* Ni5Ge (space group C2/m), +2% biaxial strain in the (100) plane, other dimensions held: DFT-r2SCAN density of states within about 0.2 eV of the Fermi level 0.978 states/eV per atom, spin polarisation near the Fermi level -56.63 %, largest spin moment on one atom 0.480 μB, energy relative to the unstrained cell 12.45 meV/atom, mean in-plane stress, positive in tension 8.636 GPa
* FeSi2Zr2 (space group C2/m, monoclinic), -1.5% uniaxial strain along [001], other dimensions held: DFT-HSE06 theoretical band gap 0.00 eV
* Ca2Co3P (space group R-3m): PBEsol+DMFT largest lasting moment of a d shell in the paramagnet 0.332 μB, largest instantaneous moment of a d shell 1.365 μB, mass enhancement of the quasiparticles 1.673
* O6ScSr2Ta (space group P4/mmm, tetragonal), on the lattice of Ba2ScTaO6: DFT-PBEsol mean distance to the nearest neighbour 2.155 Å, mean distance from the Sr site to its 12 nearest neighbours 2.913 Å
* Cu2LaO4 (space group I4_1/a, tetragonal): HISS magnetic moment 0.14 μB/atom
* Ti2VSSe5 (space group P3m1): rev-vdW-DF2 magnetic moment 0.11 μB/atom
* MnO6WZn2 (space group P1, triclinic), spins up-up-down: PBEsol+U largest spin moment on one atom 4.047 μB, energy relative to the parallel start -8.755 meV per Mn atom
* Au2CuPd5 (space group I4/mmm, tetragonal), +0.75% uniaxial strain along [100]: DFT-PBEsol density of states within about 0.2 eV of the Fermi level 1.063 states/eV per atom, energy relative to the unstrained cell 0.402 meV/atom, uniaxial stress, positive in tension 1.152 GPa
* C5H6N2S5 (space group P-1, triclinic): HSE06+D3 theoretical smallest direct gap 1.942 eV
* In4Al3P6Sb (space group R3m), on the lattice of In4Ga3P6Sb: DFT-PBEsol bulk modulus 70 GPa
* CsCrS2 (space group Immm), spins alternating (100) planes: DFT-PBEsol magnetic moment 0.00 μB/atom
* BF15O3Te3 (space group P6_3/m, hexagonal), +3% biaxial strain in the (0001) plane: HSE06+D3 theoretical smallest direct gap 6.472 eV, energy relative to the unstrained cell 0.854 meV/atom, mean in-plane stress, positive in tension 0.840 GPa
* oxygen (O) (space group C2/m, monoclinic), at 6 GPa: DFT-r2SCAN electron effective mass 1.17 m_e
* N5Sc4Y (space group I4/m, tetragonal): MACE-MPA-0 (machine-learned potential) (remark: without LO-TO splitting) highest zone-center phonon 561 cm-1
* antiperovskite HLi3Se, +1% biaxial strain in the (111) plane, other dimensions held: DFT-PBEsol theoretical smallest direct gap 3.855 eV
* calcium hexafluorosilicate (CaSiF6) (space group R-3, rhombohedral), +1% uniaxial strain along [0001]: HSE06+BSE binding energy of the lowest direct exciton 2.204 eV, reflectance at 589 nm 2.919 %, refractive index at 589 nm 1.412, refractive index at 193 nm 1.578, extinction coefficient at 193 nm 0.000
* Sb7O5F11 (space group C2), at 7.5 GPa: evGW0@r²SCAN theoretical smallest direct gap 5.648 eV
* Al2NiSc (space group Cmcm, orthorhombic), +3.6% uniaxial strain along [100]: DFT (LDA) volume 15.3 Å³/atom
* ordered Mg0.4Zn0.6S0.4Se0.6 (space group Imm2, orthorhombic): DFT-PBEsol elastic Debye temperature 281.3 K
* PtTa5 (space group C2/m, monoclinic): EAM (force field) volume 17.8 Å³/atom
* WAu3Ni (space group C2/c): PET-OMat-S (machine-learned potential) (remark: without LO-TO splitting) highest zone-center phonon 192 cm-1
* ordered Mg0.4Cd0.6S0.6Se0.4 (space group Imm2, orthorhombic), +0.5% uniaxial strain along [001]: MACE-MPA-0 (machine-learned potential) energy relative to the unstrained cell 0.049 meV/atom, uniaxial stress, positive in tension 0.117 GPa
* Hf2CrNi (space group P4/mmm), on the lattice of Hf2CrPt: DFT-PBEsol bulk modulus 118 GPa
* MgO5V2 (space group Cmcm, orthorhombic): HSE12 magnetic moment 0.25 μB/atom
* Hf3Ta2RuN6 (space group P3m1): TM (remark: doubtful: it includes the strain energy of another functional's geometry) formation energy -1.12 eV/atom
* M-type LuTaO4 (space group C2/c), +1% biaxial strain in the (001) plane: SOGGA11 hole mass (harmonic mean over directions) 2.038 m_e
* C30H15IN9 (space group P1, triclinic): PBEsol+D3(BJ) magnetic moment 0.01 μB/atom
* AlMo5Ti4 (space group P4/mmm, tetragonal): DFT-PBEsol (remark: doubtful) density of states within about 0.2 eV of the Fermi level 1.203 states/eV per atom
* RuTi7 (space group I4/mmm, tetragonal): DFT-PBEsol density of states within about 0.2 eV of the Fermi level 1.706 states/eV per atom
* CaHfLa2O6 (space group P-6m2, hexagonal): WC theoretical smallest direct gap 0.537 eV
* BN3Zr4 (space group Pm-3m, cubic): DFT-HSE06 volume 12.4 Å³/atom
* B7N2P3As2 (space group R3m): GFN1-xTB (tight binding) volume 10.6 Å³/atom